Calculated properties

According to RPBE//rev-vdW-DF2, the decomposition of adsorbed Si(CH3)3(OC(CH3)(CHC(CH3)(O))) to adsorbed acetylacetonate and adsorbed Si(CH3)3 on Ni(111) (acac: acetylacetonate) (remark: not checked against measurements) has a reaction energy (each species adsorbed separately) of 0.26 eV. At the rev-vdW-DF2 level, the formation of SiH3* and H* from SiH4* on the Ni/Si-terminated NiSi(111) slab with CO preadsorbed at a surface density of 8.6 nm⁻² (supercell area of 1.16 nm²) (remark: not checked against measurements; the surface itself rearranges; the layer rearranges into a higher form than its reference, and a lower one may exist) shows a reaction energy (each species adsorbed separately) of -0.52 eV. According to rev-vdW-DF2, the reaction Cu(Me-amd)* → Cu(CH3NC(CH2)NCH3)* + H* on Al/Cu-terminated θ-CuAl2(101) (Me-amd: N,N'-dimethylacetamidinate) (remark: this method puts whole depositions too far uphill) has a reaction energy (each species adsorbed separately) of 0.66 eV. According to optB88-vdW//rev-vdW-DF2, the elementary step Al(CH3)3I* + * → Al(CH3)2I* + CH3* on Mo(111) (remark: this method puts whole depositions too far uphill) has a reaction energy (each species adsorbed separately) of -1.45 eV. At the r²SCAN+rVV10//rev-vdW-DF2 level, the reaction Mo(CO)* → Mo* + CO* on Mo/Si-terminated tetragonal MoSi2(110) (remark: this method puts whole depositions too far uphill) shows a reaction energy (each species adsorbed separately) of 0.02 eV. According to HSE06-D3(BJ)//r²SCAN+rVV10, the reaction O-H* + O-Ti(NEtMe)3* → (O)2Ti(NEtMe)2* + HNEtMe (later ligand exchange; following O-H* + Ti(NEtMe)4 → O-Ti(NEtMe)3* + HNEtMe; the grafted Ti is bonded to one O of the surface) on anatase TiO2(001) with a terminal hydroxyl coverage of 4.7 OH/nm² (1.28 nm² supercell) (remark: not checked against measurements; may be largely strain; the starting surface has a lower form) has a reaction energy (to the separated products) of 0.01 eV, a reaction energy (to the adsorbed products, before desorption) of -0.14 eV and a desorption energy of the gaseous product of 0.14 eV. According to rev-vdW-DF2//r²SCAN+rVV10, the reaction SiH3* + H* → SiH4(g) (recombinative desorption) at two neighbouring top atoms (In-SiH3 and In-H) on otherwise hydrogen-covered InN(0001) surface (H adatoms at 0.75 per surface atom, 1.30 nm² cell) (remark: not checked against measurements) has a reaction energy (to the separated products) of 0.83 eV. At the optB88-vdW//rev-vdW-DF2 level, the dissociation of SiBr2I* into SiBr2* and I* on the Si-terminated HfSi(210) surface (lattice parameters b < c < a) (remark: not checked against measurements) shows a reaction energy (each species adsorbed separately) of -0.33 eV. According to RPBE//r²SCAN+rVV10, the etch step (*As)2(*AsH)GaBr → the surface without it + GaBr(g) (GaBr leaving; once the site has reacted with 1 HBr) on uncovered GaAs (110) crystal face (cell area 1.35 nm²) (remark: not checked against measurements) has a reaction energy (to the separated products) of 1.44 eV and a desorption energy of the gaseous product of 0.46 eV. According to rev-vdW-DF2, Cl abstraction from adsorbed SiCl3OC(CH3)(CHC(CH3)(O)), giving SiCl2OC(CH3)(CHC(CH3)(O))* + Cl*, on Co/Si-terminated CoSi2(110) (remark: not checked against measurements; a lower, chelated state may have been missed) has a reaction energy (each species adsorbed separately) of -0.86 eV. According to RPBE//r²SCAN+rVV10, the etch step (*Si)2(*SiF)GeF + F(g) → (*Si)(*SiF)GeF2 + *Si• (F• breaking the Ge-Si back bond, from the Ge side; Ge in place of the reacting Si atom) on Si(100)-(2×1):F with one F on each dimer atom (1.18 nm² supercell) (remark: not checked against measurements; its electronic state is in doubt) has a reaction energy (from the separated reactants to the product) of -2.61 eV. According to HSE06-D3(BJ)//r²SCAN+rVV10, the reaction SnH3* → SnH2* + H* (decomposition of an adsorbed fragment; the group's H moves to a surface Si atom that is three or more bonds from its site, and its Sn atom bonds to a surface Si atom that is two bonds from its site) at the two atoms of one dimer (Si-SnH3 and Si-H) on otherwise clean Si0.5Ge0.5(001)(2×1) of an unrelaxed epilayer lattice-locked to silicon, −2.0% biaxial strain (2.36 nm² supercell) (remark: not checked against measurements; a state with two lone dangling bonds may have a lower, spin-polarized form; one random arrangement of the alloy) has a reaction energy of -0.99 eV.